r2SCAN+rVV10 run on orthorhombic KLiThS3 (space group Cmcm) finished: formation enthalpy = -1.9 eV/atom
DFT-r2SCAN run on Zr4CuSi (space group P4/mcc) finished: magnitude of the Cu quadrupole coupling constant = 9.64 MHz, highest Cu NQR frequency = 4.82 MHz, EFG V_zz (Si) = 4.51 ×10²¹ V/m², asymmetry parameter of the electric field gradient at Si = 0.00
DFT-r2SCAN run on orthorhombic MgCrB4 (space group Pbam) finished: average volume per atom = 9 Å3/atom
DFT-r2SCAN run on tetragonal YScPd14 (space group P4/mmm) finished: plasma frequency ω_p = 3.85 eV, r.m.s. Fermi speed = 3.33 ×10⁵ m/s, ρλ = 13.2 ×10⁻¹⁶ Ω m², ħω_p,min = 3.28 eV, max. plasma freq. = 4.11 eV, resistivity × MFP along the best axis = 12.1 ×10⁻¹⁶ Ω m²
DFT-r2SCAN run on rhombohedral AgAsO3 (space group R-3) finished: oxygen 2p occupation number per atom = 4.9, mean energy of the filled oxygen 2p states measured from the valence band edge = -3.73 eV
r2SCAN+rVV10 run on La4AsSe3 (space group Cmmm) finished: plasma frequency ω_p = 4.39 eV, r.m.s. Fermi speed = 6.63 ×10⁵ m/s, ρλ = 17.6 ×10⁻¹⁶ Ω m², ħω_p,min = 4.26 eV, max. plasma freq. = 4.54 eV, resistivity × MFP along the best axis = 17.0 ×10⁻¹⁶ Ω m²
DFT-HSE06 run on monoclinic PaSbSe4 (space group C2/m) finished: calculated lowest direct bandgap = 1.86 eV, calculated band gap including spin-orbit coupling = 1.43 eV, calculated minimum vertical band gap in the presence of SOC = 1.64 eV
r2SCAN+rVV10 shifted to the HSE06 gap run on tetragonal CaAl2Cl8 (space group I41/acd) finished: threshold energy for direct absorption of 1 per micrometer = 7.30 eV, calculated offset of the absorption onset above the band gap = 0.37 eV, threshold energy for direct absorption of 10 per micrometer = 7.55 eV, 589 nm absorption coefficient due to k-conserving transitions = 0.00 per μm, ideal PCE at 0.5 μm absorber thickness (direct transitions only) = 0.0 %